Calculated properties

With LDA + Landauer transport, we obtain for cobalt replacing aluminum at a Σ9 (221)/[1$\bar{1}$0] symmetrical tilt grain boundary in RuAl with the CsCl structure (solute concentration per unit boundary area: 1.25 nm⁻²) (remark: the same calculation in r2SCAN missed its lab check on pure metals' clean boundaries; what a magnetic solute adds depends strongly on the functional; the functionals differ on the solute's moment; may not be converged) a specific resistance, ↑ spin channel only of 1.94 fΩ m² and a spin-down specific resistance of 2.11 fΩ m².

Calculations on the nickel-containing Σ = 3 (111)[1$\bar{1}$0] symmetrical tilt (coherent twin) boundary in face-centred cubic Rh (on Rh sites, solute coverage 5.33 atoms/nm²) with PBEsol + Landauer transport (remark: the same calculation in r2SCAN missed its lab check on pure metals' clean boundaries; what a magnetic solute adds depends strongly on the functional; the functionals differ on the solute's moment; may not be converged; its magnetic state is unsure) yield a specific resistance, ↑ spin channel only of 0.374 fΩ m² and a spin-down specific resistance of 0.374 fΩ m².

Calculations on the (22$\bar{4}$7) twinning boundary in the WC-type phase of TaN with r2SCAN + Landauer transport (remark: this method missed its lab check on pure metals' clean boundaries; a lower structure may exist; sensitive to the cell, as the crystal has few channels; may not be converged) yield a specific resistance, ↑ spin channel only of 139 fΩ m² and a spin-down specific resistance of 137 fΩ m².

Calculations on Mn at the symmetric (11$\bar{2}$4)[1$\bar{1}$00] tilt GB in Ru (hcp) (on Ru sites, solute coverage 1.55 atoms/nm²) with LDA + Landauer transport (remark: the same calculation in r2SCAN missed its lab check on pure metals' clean boundaries; what a magnetic solute adds depends strongly on the functional; may not be converged) yield a specific resistance, ↑ spin channel only of 1.38 fΩ m² and a spin-down specific resistance of 1.43 fΩ m².

With PBEsol + Landauer transport, we obtain for NiAl (CsCl structure) Σ3 (111)[1$\bar{1}$0] STGB containing Co substituted for Ni (solute concentration per unit boundary area: 1.76 nm⁻²) (remark: the same calculation in r2SCAN missed its lab check on pure metals' clean boundaries; what a magnetic solute adds depends strongly on the functional; the functionals differ on the solute's moment; may not be converged; its magnetic state is unsure) a specific resistance, ↑ spin channel only of 1.46 fΩ m² and a spin-down specific resistance of 1.46 fΩ m².